According to MACE-MPA-0 (machine-learned potential), ZrTa2AlC2 in P63mc has a min. optical phonon freq. at Γ (imag. as negative) of 44.12 1/cm.
According to DFT (r2SCAN), B₂PSb in R3m (uniaxial [0001] strain of +1.5%, laterally clamped) has a nearest-neighbor distance averaged over all atoms of 2.064 Å, a shortest Sb–neighbor distance in the first coordination shell of 2.184 Å and a longest Sb–neighbour distance in the first coordination sphere of 2.333 Å.
According to N12-SX, Hf4TeSe3 in C2 has a theoretical bandgap energy of 0.00 eV.
At the DFT-PBEsol level, BaSrHf₃S₈ in Cm shows a theoretical bandgap energy of 1.57 eV.